r2SCAN on r2SCAN+rVV10 geometries run on bare W(110), surface W atom (bonded to 10 W, and to O and C of the adsorbate; 0.1 Å above the adsorbate-free surface's top heavy atom; one of 3 alike) beside intact adsorbed W(CO)6, coverage 0.88 per nm² (remark: partly dissociated, with a bond stretched by over 18%; at best metastable, as a reacted form is lower) finished: Bader charge of W (ground state) = 0.35 e, Bader charge of W (with the core hole, counting its charge) = -0.20 e, range of the initial-state W 4f7/2 shifts over the like atoms (highest less lowest) = 0.17 eV